DFT results

Crystal, Space group, Case, Method, Remark, Result
Mn-Al compound Mn5Al8, "I-43m, No. 217", -, "r2SCAN, from the Fermi surface", -, mean intraband plasma frequency 1.32 eV
tantalum niobium selenide TaNbSe3, "P2_1/m, No. 11", -, DFT (r2SCAN), -, volume per atom 21 A^3/atom
barium lanthanum oxide BaLaO, "P4/nmm, No. 129", -, r2SCAN+rVV10, the magnetic order is undecided, magnetic moment per atom 0.2 Bohr magnetons per atom
Ti6Si2O, "P-62m, No. 189", -, DFT (r2SCAN), -, magnetic moment per atom 0.0 Bohr magnetons per atom
lanthanum nickel gallium silicide La2Ni4GaSi3, "P-4m2, No. 115", -, DFT (r2SCAN), -, D_calc 6.76 g/cm3; energy above the convex hull of competing phases 14 meV atom⁻¹; cohesive energy of the solid 5.06 eV atom⁻¹; Fermi-level density of states 0.68 per eV per atom
Rh-Ga compound RhGa3, "P4_2/mnm, No. 136", (001) facet, DFT (r2SCAN), -, γ_surf 1.0 J m⁻²
Ba16Te7SO40, P-1, -, r2SCANh, -, volume per atom 15 A^3/atom
Ag2SiS3, P21/c, (11-2) surface, DFT (r2SCAN), -, γ_surf 0.3 J m⁻²